Calculated properties

With r2SCAN, we obtain for La<sub>2</sub>Mo<sub>2</sub>O<sub>7</sub> (#58) a magnetization M of 0.00 μ_B/atom.
With r2SCAN, we obtain for TiMn<sub>2</sub>P<sub>12</sub> (#15) a magnetization M of 0.03 μ_B/atom.